Simulation summary

amorphous In-Zn oxide (In:Zn = 1:1), In atom (with a share of the trapped electrons; neighbours O at 2.12, 2.23, 2.36 and 2.39 Å; nearest metal Zn at 2.63 Å; 1.79 Å from the defect) at an O vacancy with one H 4.1 Å away (charge -1; as H on metal; the missing O was bonded to 2 In and 2 Zn; the metals nearest to the vacant site are Zn at 1.6 Å, In at 1.8 Å, In at 2.5 Å, In at 3.1 Å and Zn at 3.3 Å) / DFT-r2SCAN (remark: not checked against measurements; a learned potential made the glass; metals trap two of the electrons, and in HSE06 such forms are almost never as stable as charge +1; without the cell's charged background, about 0.2 eV higher per unit of positive charge; with the core hole its sign may differ) / initial-state indium 1s core-electron binding energy minus its mean value in the film without defects: 0.48 eV / In 1s binding energy shift in the initial-state approximation, relative to the same atom without the defect: 0.35 eV
amorphous multicomponent oxide with In, Ga and Zn cations in a mole ratio of 5:1:6, Zn atom (bonded to 4 O; 2.75 Å from the defect) at interstitial H (charge +1; as a hydroxyl; nearest metals Zn at 2.4 Å, Ga at 2.6 Å, Zn at 2.6 Å, Zn at 2.7 Å and In at 2.8 Å) / DFT-r2SCAN (remark: not checked against measurements; a learned potential made the glass; without the cell's charged background, about 0.2 eV higher per unit of positive charge; with the core hole its sign may differ) / initial-state zinc 1s core-electron binding energy minus its mean value in the film without defects: 0.16 eV / Zn 1s binding energy shift in the initial-state approximation, relative to the same atom without the defect: 0.10 eV
amorphous multicomponent oxide with In, Ga and Zn cations in a mole ratio of 2:3:1, Zn atom (bonded to 5 O; 3.33 Å from the defect) at an O vacancy holding one H (charge -1; as H on metal; the missing O was bonded to 1 In, 2 Ga and 1 Zn; nearest metals In at 1.6 Å, Ga at 2.0 Å, Ga at 2.1 Å, Zn at 2.7 Å and Ga at 3.5 Å) / HSE06 on r2SCAN geometries (remark: such values missed their lab check; a learned potential made the glass; it may ionize in a larger cell; metals trap two of the electrons, and in HSE06 such forms are almost never as stable as charge +1) / electric quadrupole interaction constant C_Q(⁶⁷Zn): 17.3 MHz
beta-Ga₂O₃, Mg_Ga-Cl_O associate, charge +1, spin 1/2, on the O site with 3 Ga at a mean 1.91 Å and the Ga site with 6 O at a mean 2.00 Å, about C1 symmetry, nucleus: Cl with 2 Ga at 2.24 to 2.40 Å and 1 Mg at 2.40 Å, part of the defect, 3.14 Å from the atom with the most spin / DFT-HSE06 (remark: the isotropic part lacks core polarization; in a test radical the isotropic part was over 25% off the all-electron value) / isotropic part of the ³⁵Cl hyperfine interaction: -0.95 MHz / anisotropic HFCC b for ³⁵Cl (A∥ = a_iso + 2b): 0.17 MHz
C₂H₄ on an initially clean (100) surface of Si₀.₅Ge₀.₅ with tilted (buckled) dimers in a p(2×2) arrangement, undissociated, 0.82 molecules/nm² / r2SCAN+rVV10 (remark: this method missed its lab check; one random arrangement of the alloy) / Ead (negative values indicate attraction to the surface): -1.81 eV
θ-Al₂O₃, N_O-F_O associate, charge +1, spin 1/2, on the O site with 3 Al at a mean 1.83 Å and the O site with 3 Al at a mean 1.79 Å, about C1 symmetry, nucleus: Al with 4 O at 1.86 to 1.99 Å and 1 N at 1.88 Å, 1.88 Å from the atom with the most spin / DFT-HSE06 (remark: the isotropic part lacks core polarization) / isotropic hyperfine parameter a for ²⁷Al: -33.4 MHz / ²⁷Al dipolar hyperfine coupling b (A∥ = a_iso + 2b): -0.68 MHz
adsorbed nitrogen atom on a ruthenium (0001) surface already carrying 1.9 cyclopentadienyl ligands per square nanometer, slab cell with a surface area of 1.59 nm² / RPBE//rev-vdW-DF2 (remark: the same calculation in rev-vdW-DF2 missed its lab check on clean surfaces) / energy of formation from NH₃(g) and H₂(g): 0.12 eV
periclase (MgO), Hᵢ-Ga_Mg associate, charge +1, spin 1/2, about C4v symmetry, nucleus: Ga with 1 H at 1.70 Å and 5 O at 1.85 to 2.12 Å, part of the defect, 1.7 Å from the atom with the most spin / DD-PBE0 on HSE06 geometries (remark: this charge is never the stable one) / CQ(⁶⁹Ga): -52.7 MHz / Voronoi spin population of the atom: 0.206 electrons
adsorbate-free Nb(110), reaction WCl5 → WCl4* + Cl* (dissociative adsorption), in-plane supercell area 1.23 nm² / transition-state theory on RPBE//r2SCAN+rVV10 (remark: r2SCAN+rVV10 missed its lab check on barriers) / log k (base 10, s⁻¹) referenced to the adsorbed state, T = 100 °C: 11.8 / log k (base 10, s⁻¹) referenced to the adsorbed state, T = 200 °C: 12.0 / log k (base 10, s⁻¹) referenced to the adsorbed state, T = 300 °C: 12.1 / log k (base 10, s⁻¹) referenced to the adsorbed state, T = 400 °C: 12.2
α-cristobalite SiO2(101) with 4.9 single silanols per nm², band of the Si-O stretch of O bonded to Hf and Si (mixed with the Hf-O stretch of O bonded to Hf and Si; one mode per cell) at the reacting site before the step O-HfBr3* + H → O-HfBr2* + HBr (earlier: HfBr4 binds at O-H and loses Br as HBr), 1.6 nm² cell / DFT-PBEsol (remark: not checked against measurements) / infrared intensity per cell for polarization perpendicular to the surface: 370 km/mol
InSb (F-43m) with Ge replacing 6.25% of the In atoms (9.0×10²⁰ cm⁻³), neutral dopants in a periodic supercell, lattice constants fixed at the undoped r2SCAN+rVV10 values, without SOC / TASK on r2SCAN geometries (remark: not checked against measurements; one dopant per cell can't show mixed charge states) / number of free electrons per dopant atom: 1
Ti2N [P42/mnm], dissolved Rh, rich limits set by the pure elements or spontaneous vacancies, ignoring other compounds / DFT-r2SCAN (remark: not checked against measurements) / equilibrium Ea for interstitial diffusion from the ground-state site, Ti-rich: 1.84 eV / equilibrium Ea for interstitial diffusion from the ground-state site, N-rich: 4.04 eV
NbSi₂ [P6₂22], vacancy-mediated migration of Au, substitutional on the Nb site, paired with a Nb vacancy, chemical potentials limited by the elemental phases or spontaneous vacancy formation, competing compounds neglected / RPBE on r2SCAN geometries (remark: the same calculation in r2SCAN missed its lab check; an upper bound; diffusion in real samples may be far faster) / Nb-rich activation energy for diffusion via equilibrium vacancies: 8.10 eV / Si-rich activation energy for diffusion via equilibrium vacancies: 6.52 eV
gaseous SiF(OMe)3, name: fluorotrimethoxysilane / binary-encounter-Bethe (BEB) theory on G0W0 levels//ωB97X-D3(BJ) (remark: this method missed its lab check) / peak value of the total electron ionisation cross-section Q_ion: 17.3 Å²
ZnTe (F-43m) at 6.25% Br occupancy of the Te site (1.1×10²¹ Br atoms per cm³), neutral dopants in a periodic supercell, lattice constants fixed at the undoped r2SCAN+rVV10 values, without SOC / LAK on r2SCAN geometries (remark: the same calculation in HSE06 missed its lab check) / absorption-edge blueshift of the pristine host in the rigid-band approximation (RBA) at equivalent electron doping: 0.635 eV / rigid-band electron optical effective mass of the undoped host at equal carrier density: 0.290 m₀ / ħω_p (unscreened, undoped host in the RBA, equal electron density): 2.30 eV
vapor-phase elimination of atomic Cl from CuCl(PF₃) to give Cu(PF₃) / CCSD(T)//ωB97X-D3(BJ) (remark: not checked against measurements) / bond strength (BDE, 0 K): 5.12 eV
H₃PO₄-induced splitting of WO₂(OH)-OWO₂OH (WO₃ model cluster) at its W–O bond under aqueous conditions, 1 M etchant, 6 more waters treated explicitly, bond from the metal to the incoming group forms first / ωB97M-V/SMD//B3LYP-D4 (remark: this method missed its lab check; the vibrations don't confirm a saddle; the metal has fewer neighbors than in many solids, so may react far more easily than its film; the metal may hold too few waters; ωB97M-V's barriers on metals are below measured ones; forms with a further bridge, which can be much lower, were left out) / effective activation Gibbs energy at 25 °C (maximum rise above the lowest preceding minimum, reactants included): 39.2 kJ mol⁻¹ / common logarithm of the transition-state theory (TST) rate per bond per second in 1 molar etchant at 25 °C: 5.9
Re_3 cluster on a 1T-PtSe₂ monolayer, adsorbed without reacting with the surface / r2SCAN+rVV10 (remark: this method missed its lab check; rests on an intact structure that is metastable against reacting with the surface; the flat form isn't level) / relative energy of the upright or heaped isomer with respect to the flat-lying isomer: -0.55 eV
rutile TiO₂ with 1 Ti replaced by B and 1 O by F in a supercell of 16 formula units, lowest-energy configuration found, relaxed to zero stress, space group P1, parent rutile axes with a ≤ b / r2SCAN+rVV10 (remark: not checked against measurements; the rutile cell can't hold a distortion that may lower it; the cell is polar, so this may be a frozen ferroelectric's response; undoped rutile TiO2 comes out much too soft; includes local shifts around the defects) / P_ion (formal charges): 16.2 μC cm⁻²
transition-state structure for H diffusing into the Mo(111) slab, most weakly bound H adatom at a coverage of 9.7 atoms/nm² (5 per cell), the rest remaining adsorbed, between its most stable surface site and its most stable subsurface site within 2.15 Å of the surface / rev-vdW-DF2 / maximal host-lattice displacement u_max produced jointly by all H atoms in the cell: 0.30 Å / energy cost of the host-lattice distortion caused by all H atoms in the cell together: 0.73 eV
ferroelectric orthorhombic HfO₂, N_O-N_O associate, charge -1, spin 1/2, on the O site with 3 Hf at a mean 2.10 Å and the O site with 4 Hf at a mean 2.18 Å, about C1 symmetry, nucleus: O with 3 Hf at 2.05 to 2.13 Å, 2.81 Å from the atom with the most spin / DFT-HSE06 (remark: this charge is never the stable one; the electron may be partly the host's own) / ¹⁷O hyperfine coupling (Axx + Ayy + Azz)/3: -9.29 MHz / anisotropic ¹⁷O hyperfine coupling constant b (A∥ = a + 2b): -4.04 MHz / quadrupolar coupling constant χ of oxygen-17: 1.94 MHz / electric field gradient asymmetry parameter: 0.73 / Voronoi spin population of the atom: 0.022 electrons / s-projected spin magnetization within the atom's PAW sphere: 0.001 electrons
a bilayer of GaSe-type GaInS2 (S-Ga-In-S from the bottom) on HfSe2 in AbC CaaC stacking, sites lettered from the bottom, anions in capitals, strained to a common lattice / optB86b-vdW (remark: not checked against measurements) / potential step (top vacuum minus bottom vacuum): -237.0 mV
the intermediate in the aqueous cleavage of the Si-C bond of Si(OSiH3)2(OH)-CH3 (a cluster model of a low-k organosilicate) by NH2O⁻, 3 further explicit waters, etchant at 1 mol/L, associative path; at this point: adduct / B3LYP-D4/C-PCM / internuclear distance of the scissile Si–C bond to the leaving group: 1.928 Å
bare TiN(100), ordered monolayer of the phosphonic acid C18H39O3P (R-PO(OH)2 → RPO3H* + ½ H2, R = octadecyl), 4.48 molecules per nm², 2 per cell / r2SCAN+rVV10 on rev-vdW-DF2 geometries (remark: not checked against measurements) / reaction energy per molecule relative to the uncoated surface and gas-phase molecules (negative = favorable): -4.93 eV / WF of the uncoated surface: 2.78 eV